Li2TiN2 in P-3m1, +2.4% uniaxial strain along [1-100] | HSE06 | computed electronic band gap: 1.86 eV
Ti<sub>2</sub>WCu in P4/mmm, tetragonal | EAM (force field) (remark: doubtful: it relaxed to a cell whose proportions differ from the given one's by over 8%) | compression modulus: 159 GPa